- YCo6Ge6 (space group P6/mmm): PET-OMat-S (machine-learned potential) G_Hill 85.43 GPa, isotropic Young's modulus in the Voigt–Reuss–Hill (VRH) scheme 217.0 GPa, C11 263.6 GPa, C12 90.71 GPa, C13 81.47 GPa, C33 403.3 GPa
- GaBAsSb (space group Pmm2): PBEsol G_Hill 50.40 GPa, isotropic Young's modulus in the Voigt–Reuss–Hill (VRH) scheme 125.2 GPa
- tin silicide (SnSi5) (space group P3m1): PBE G_Hill 53.55 GPa, isotropic Young's modulus in the Voigt–Reuss–Hill (VRH) scheme 129.1 GPa, C11 149.6 GPa, C12 36.92 GPa, C13 30.13 GPa
- manganese zirconium titanium oxide (Mn2ZrTiO6) (space group R3): rigid-ion Morse (force field) G_Hill 66.46 GPa, isotropic Young's modulus in the Voigt–Reuss–Hill (VRH) scheme 172.0 GPa, C11 280.0 GPa, C12 116.3 GPa, C13 75.74 GPa, C33 192.1 GPa
- CdZnTe2 (space group P-4m2), on the lattice of HgZnTe2: PBEsol G_Hill 18.56 GPa, isotropic Young's modulus in the Voigt–Reuss–Hill (VRH) scheme 48.86 GPa, C11 72.95 GPa, C12 22.73 GPa, C13 36.72 GPa
- intermetallic NbAl5 (space group P-3m1): PET-MAD-S 1.6 (machine-learned potential) G_Hill 20.07 GPa, isotropic Young's modulus in the Voigt–Reuss–Hill (VRH) scheme 56.37 GPa, C11 125.7 GPa, C12 89.07 GPa, C13 72.04 GPa, C33 173.1 GPa
- TeMoO6 (space group P4mm): PBEsol G_Hill 109.8 GPa, isotropic Young's modulus in the Voigt–Reuss–Hill (VRH) scheme 273.9 GPa, C11 347.2 GPa, C12 203.2 GPa, C13 42.87 GPa
- Al2InBSb4 (space group R3m): PET-MAD-S 1.6 (machine-learned potential) G_Hill 27.16 GPa, isotropic Young's modulus in the Voigt–Reuss–Hill (VRH) scheme 69.56 GPa, C11 87.25 GPa, C12 31.41 GPa, C13 31.14 GPa, C33 118.0 GPa